Q: What does PBE give for monoclinic Ge4Si in C2/m, #12 ((100) in-plane biaxial strain of +1.6%)?
A: The strain energy is 5.597 meV/atom and the ⟨σ∥⟩ (tension positive) is 2.272 GPa.

Q: What does PET-OMat-S (machine-learned potential) give for Sc5RuN6 in P-3m1?
A: The average volume per atom is 11 Å³ per atom.

Q: What does HSE06@PBE give for cubic WO3 ((001) in-plane biaxial strain of -1%)?
A: The calculated energy band gap is 2.2 eV.
As measured, unstrained WO3 (P21/c) has a band gap of 2.75 eV.

Task: estimate the rVV10 result for hexagonal ScPbPBr2 in P-6m2, #187 (at p = 4.5 GPa).
Answer: lowest optical-branch frequency at the BZ center (negative for an imaginary mode) -154.8 cm⁻¹

Task: estimate the PBEsol result for B1 MgS.
Answer: calculated energy band gap 2.7 eV

Task: estimate the PBEsol result for orthorhombic PdAg2ZnAl4 in Amm2, #38 ((010) in-plane biaxial strain of +0.8%).
Answer: average volume per atom 16 Å³ per atom

Task: estimate the PET-MAD-S 1.6 (machine-learned potential) result for La3Ge7 in Cmmm.
Answer: average volume per atom 23 Å³ per atom

Q: What does PBE give for FeCoNi2 in Pmm2 (-0.5% uniaxial strain along [001])?
A: The mean density of states in a window of roughly ±0.2 eV centred on EF is 1.021 states/eV per atom, the average Fermi velocity is 2.647 10⁵ m/s, the spin polarisation in the vicinity of the Fermi level is -70.20 %, the largest single-site spin moment (m_max) is 2.775 μB, the strain energy is 0.219 meV/atom and the uniaxial stress σ (positive in tension) is -1.163 GPa.

Task: estimate the PBEsol result for GaN.
Answer: K0 189 GPa
In experiments on it, the bulk modulus is 195 GPa (wurtzite).

Q: What does LDA+U give for rhombohedral CdMnTi2O6 in R3, #146 ((0001) in-plane biaxial strain of -0.75%)?
A: The magnetic moment per atom is 0.5 μ_B/atom.

Q: What does r2SCAN give for simple cubic Bi?
A: The mean density of states in a window of roughly ±0.2 eV centred on EF is 0.515 states/eV per atom and the average Fermi velocity is 17.76 10⁵ m/s.

Q: What does PBEsol give for monoclinic V2O5 in C2/m, #12 (remark: doubtful)?
A: The formation energy from the elements is -2.3 eV atom⁻¹.
Experiment gives V2O5 (Pmmn) a formation enthalpy of -373 kcal/mol (298 K).